First-principles data

Compound  Symmetry  Functional  Magnetic moment [Bohr magnetons per atom]
CuAlP2Se6  R3  vdW-DF-cx  0.00